* NdOs3IrSb12 (space group R-3): r²SCAN volumetric mass density 9.61 g/cc, energy above the convex hull of competing phases -8 meV per atom
* half-Heusler LiAuSb: r²SCAN volumetric mass density 8.52 g/cc, energy above the convex hull of competing phases -90 meV per atom, electronic density of states at the Fermi level N(E_F) 0.38 per eV per atom
* YTh2H6 (space group I4/mmm): r²SCAN volumetric mass density 7.92 g/cc, energy above the convex hull of competing phases 3 meV per atom, cohesive energy (E_coh) 3.98 eV/atom, electronic density of states at the Fermi level N(E_F) 0.19 per eV per atom
* NaThS2 (space group R-3m): r²SCAN+rVV10 volumetric mass density 5.65 g/cc, energy above the convex hull of competing phases 82 meV per atom, cohesive energy (E_coh) 5.28 eV/atom, electronic density of states at the Fermi level N(E_F) 0.64 per eV per atom
* ScRhO3 (space group R3c): r²SCAN volumetric mass density 5.87 g/cc, cohesive energy (E_coh) 5.94 eV/atom
* Cr2O3 (space group C2/m): r²SCAN+U volumetric mass density 4.90 g/cc, energy above the convex hull of competing phases 108 meV per atom [expt.: Cr2O3 (corundum, R-3c): density 5.21 g/cm³]
* HfO2 (space group Pbca): r²SCAN volumetric mass density 10.09 g/cc, energy above the convex hull of competing phases 10 meV per atom, cohesive energy (E_coh) 7.81 eV/atom [expt.: HfO2 (monoclinic, P21/c): cohesive energy 7.6959 eV per atom (0 K); HfO2 (phase not stated): density 10.2 g/cm³]
* Dy2Fe12As7 (space group P-6): r²SCAN volumetric mass density 8.10 g/cc, energy above the convex hull of competing phases 93 meV per atom, electronic density of states at the Fermi level N(E_F) 0.53 per eV per atom
* Li8AlN (space group P3m1), spin-restricted: r²SCAN volumetric mass density 0.86 g/cc, cohesive energy (E_coh) 2.37 eV/atom, electronic density of states at the Fermi level N(E_F) 0.376 per eV per atom
* CuS2 (space group P-421m): rev-vdW-DF2 volumetric mass density 3.90 g/cc, energy above the convex hull of competing phases 62 meV per atom, electronic density of states at the Fermi level N(E_F) 0.63 per eV per atom [expt.: CuS2 (pyrite type, Pa-3): density 4.24 g/cm³]
* ThBiSb (space group I4/mmm): r²SCAN+rVV10 volumetric mass density 10.24 g/cc, energy above the convex hull of competing phases 80 meV per atom, cohesive energy (E_coh) 4.66 eV/atom, electronic density of states at the Fermi level N(E_F) 0.43 per eV per atom
* TiV2C3 (space group P-3m1): PBEsol volumetric mass density 5.66 g/cc, energy above the convex hull of competing phases 38 meV per atom, electronic density of states at the Fermi level N(E_F) 0.45 per eV per atom
* YTiNbO6 (space group Pna21): r²SCAN volumetric mass density 5.14 g/cc, cohesive energy (E_coh) 7.00 eV/atom
* monoclinic BaIrO3 (space group C2/m): r²SCAN volumetric mass density 8.94 g/cc, energy above the convex hull of competing phases 11 meV per atom, cohesive energy (E_coh) 5.35 eV/atom, electronic density of states at the Fermi level N(E_F) 0.31 per eV per atom [expt.: BaIrO3 (5H, C2/m): density 9.08 g/cm³ (crystallographic density)]
* CaDyTe2 (space group P4/mmm): r²SCAN volumetric mass density 6.30 g/cc, energy above the convex hull of competing phases 40 meV per atom, electronic density of states at the Fermi level N(E_F) 0.33 per eV per atom
* HfTaCP (space group R3m): r²SCAN volumetric mass density 11.82 g/cc, cohesive energy (E_coh) 7.42 eV/atom, electronic density of states at the Fermi level N(E_F) 0.047 per eV per atom